When Ba2TiPbO6 (Amm2) (+3.6% biaxial strain in the (100) plane, other dimensions held) is calculated with DFT-PBEsol, the mean nearest-neighbor separation is 2.132 Å, the minimum distance from Ti to its nearest neighbors is 1.812 Å and the longest Ti bond length in the first coordination shell is 1.935 Å.
We ran DFT-PBEsol on cubic potassium tantalate (biaxially strained by +1.6% in the (001) plane, cell otherwise fixed) and found that its mean nearest-neighbor separation is 2.178 Å, its minimum distance from O to its nearest neighbors is 1.995 Å and its longest O bond length in the first coordination shell is 2.027 Å.
We ran DFT-PBE on hexagonal PbZnPd$_4$ (P$\bar{6}$m2, #187) (in the Ni$_4$ZnPb lattice) and found that its mean nearest-neighbor separation is 2.484 Å and its average distance from the Pd site to its first coordination shell is 2.714 Å.
We ran DFT-PBEsol on orthorhombic Zn$_3$MgO$_4$ (Pmm2, #25) (biaxially strained by -3% in the (001) plane, cell otherwise fixed) and found that its mean nearest-neighbor separation is 1.930 Å, its minimum distance from O to its nearest neighbors is 1.918 Å and its longest O bond length in the first coordination shell is 1.943 Å.
We ran DFT-PBEsol on tetragonal GaAlN$_2$ (P4/mmm, #123) (in the ScGaN$_2$ lattice) and found that its mean nearest-neighbor separation is 2.182 Å and its average Al-site bond length (6 nearest neighbors) is 2.188 Å.
We ran DFT-PBEsol on rhombohedral Al$_5$AsSb$_4$ (R3m, #160) (biaxially strained by +2% in the (0001) plane, cell otherwise fixed) and found that its mean nearest-neighbor separation is 2.639 Å, its minimum distance from Al to its nearest neighbors is 2.485 Å and its longest Al bond length in the first coordination shell is 2.689 Å.
We ran DFT-r2SCAN on a 2D sheet of Sb$_2$SeTe$_2$ (uniaxially strained by -0.75% along a shortest lattice vector) and found that its mean nearest-neighbor separation is 2.950 Å, its thickness t measured between outermost atomic centres is 7.265 Å, its minimum distance from Sb to its nearest neighbors is 2.813 Å, its longest Sb bond length in the first coordination shell is 3.168 Å and its in-plane transverse strain is 0.225 %.
We ran PBE+D3(BJ) on monoclinic Ga$_8$Te$_3$Se$_3$S$_2$ (Pm, #6) (under +4.5% shear between [100] and [010]) and found that its mean nearest-neighbor separation is 2.464 Å, its minimum distance from Se to its nearest neighbors is 2.470 Å and its longest Se bond length in the first coordination shell is 2.531 Å.